Q: What does DFT-r2SCAN give for Ti2Ru3Ga [P4/mmm, tetragonal]?
A: The real dielectric function ε1(633 nm) is 22 and the absorptive part ε2 of the complex permittivity for 633 nm light is 25.

Task: estimate the DFT-r2SCAN result for Ni2Nb9S6 [P-62m, hexagonal].
Answer: real dielectric function ε1(633 nm) 6.1 and absorptive part ε2 of the complex permittivity for 633 nm light 19